Computed values

crystal  symmetry  theory  result
PtGe2  P2_1/c  r2SCAN  ρλ figure of merit along the worst transport axis 17.9 ×10⁻¹⁶ Ω m²
CoNiPd  I4mm  r2SCAN  ρλ figure of merit along the worst transport axis 13.5 ×10⁻¹⁶ Ω m²; transport spin polarization 49 %
Mg6RhGa2  P-62m  r2SCAN  ρλ figure of merit along the worst transport axis 19.7 ×10⁻¹⁶ Ω m²
TaW3  Cmmm  r2SCAN  ρλ figure of merit along the worst transport axis 12.8 ×10⁻¹⁶ Ω m²
IrPd5Zn6  Cmmm  r2SCAN  ρλ figure of merit along the worst transport axis 15.2 ×10⁻¹⁶ Ω m²
ScHf2Zn6  P6/mmm  r2SCAN  ρλ figure of merit along the worst transport axis 17.2 ×10⁻¹⁶ Ω m²
Sc3Ag2Zn  P-3m1  r2SCAN  ρλ figure of merit along the worst transport axis 14.9 ×10⁻¹⁶ Ω m²
Ca2Al3  Fdd2  r2SCAN  ρλ figure of merit along the worst transport axis 38.2 ×10⁻¹⁶ Ω m²